DFT results

Q: What does r2SCAN give for FeNiCo2Ge8 in Immm?
A: The Ni–neighbour distance averaged over the 6 closest atoms is 2.360 angstrom.

Q: What does PBEsol give for NbAgCo2Ni2 in Imm2?
A: The Ni–neighbour distance averaged over the 6 closest atoms is 2.352 angstrom.